Simulation summary

| compound | space group | functional | remark | magnetization M [Bohr magnetons per atom] |
|---|---|---|---|---|
| O6 Sr1 Ti2 Zr1 | P4/mmm | r2SCAN | doubtful | 0.00 |